First-principles data

MnFe in P4/mmm (ε_[001] = +0.8%, uniaxial) was studied in DFT (PBE) (remark: doubtful), where its density of states within about 0.2 eV of the Fermi level equals 1.558 states/eV per atom, its mean Fermi velocity equals 3.127 10⁵ m/s, its energy relative to the unstrained cell equals 0.532 meV/atom and its uniaxial stress, positive in tension equals 2.238 GPa.
In the lab, PdFe (CuAuI type, P4/mmm) shows an ordered moment of 2.85 μB (for Fe). PdFe in R-3m was studied in DFT-LDA, where its density of states within about 0.2 eV of the Fermi level equals 0.807 states/eV per atom, its mean Fermi velocity equals 4.082 10⁵ m/s, its spin polarisation near the Fermi level equals -65.41 % and its largest spin moment on one atom equals 2.837 μB.
Within PBE+D3(BJ), VSn2S6 in P-3m1 ((0001)-plane biaxial strain: -2%) (remark: doubtful) is found to have a density of states within about 0.2 eV of the Fermi level of 0.197 states/eV per atom and a spin polarisation near the Fermi level of 92.29 %.
Sb2O3 in P42/mcm was studied in DFT (r2SCAN) (remark: doubtful), where its density of states within about 0.2 eV of the Fermi level equals 0.058 states/eV per atom.
Within r²SCAN+rVV10, BiVC2 in P3m1 is found to have a density of states within about 0.2 eV of the Fermi level of 0.462 states/eV per atom.
FeNbAs2Cl2 in P-6m2 was studied in DFT (PBE), where its density of states within about 0.2 eV of the Fermi level equals 0.572 states/eV per atom, its spin polarisation near the Fermi level equals 22.57 % and its largest spin moment on one atom equals 0.296 μB.
CuGaCd in Pmmm ((001)-plane biaxial strain: -1.5%) was studied in DFT (PBEsol), where its density of states within about 0.2 eV of the Fermi level equals 0.302 states/eV per atom, its mean Fermi velocity equals 10.59 10⁵ m/s and its energy relative to the unstrained cell equals 7.326 meV/atom.
Within DFT (PBEsol), BaCuSnO4 in I4mm (at 5 GPa) (remark: doubtful) is found to have a density of states within about 0.2 eV of the Fermi level of 0.145 states/eV per atom.